Simulation summary

When niobium disulfide (No. 164) is calculated with r2SCAN+rVV10, the lowest optical phonon at the zone centre (negative if imaginary) is 220.2 cm⁻¹.
When Fe1 H6 Mg1 Pb1 (No. 216) is calculated with revPBE, the calculated smallest direct gap is 0.870 eV.
We ran PET-OMat-S (machine-learned potential) on Li2TaNbO6 (R-3) (+2% biaxial strain in the (0001) plane) and found that its energy relative to the unstrained cell is 5.911 meV/atom and its mean in-plane stress, positive in tension is 4.319 GPa.
When LaAl2N3 (P-3m1) is calculated with DFT (PBEsol), the elastic constant C33 is 459.9 GPa and the elastic constant C44 is 65.68 GPa.